Computed values

- [Ge(C2O4)(OH)4]²⁻ in aqueous solution, octahedral, singlet, ligand bound by 2 carboxyl O; ligand, in any protonation state: oxalate: ωB97M-V/SMD//B3LYP-D4 with no outer waters WBI(Ge–O_carboxyl) 0.37, Ge-OH bond order (Wiberg) 0.61